Calculated properties

Within r²SCAN+rVV10, a free-standing Hf₀.₅Zr₀.₅O₂ slab (parent phase: monoclinic P21/c, orientation: (110), cation layers: 8) (Hf and Zr on alternating planes, each surface covered with 1 HF per 38 Å² cell) (remark: not checked against measurements; sensitive to the arrangement of H) is found to have a mean bond length of F bound to 1 cation (at the face with the higher vacuum level) of 1.94 Å, a mean Bader charge of F bound to 1 cation (at the face with the higher vacuum level) of -0.73 e, an average bond length of 3-fold coordinated O at the surface with the higher vacuum level of 2.10 angstrom, a mean Bader charge on O atoms coordinated to 3 cations on the higher-vacuum-level face of -1.30 e, a mean bond length of OH with 2 nearest-neighbour cations at the face of higher vacuum energy of 2.15 angstrom and an atoms-in-molecules (AIM) charge averaged over OH species bonded to 2 cations on the face with the higher-lying vacuum level of -0.68 e.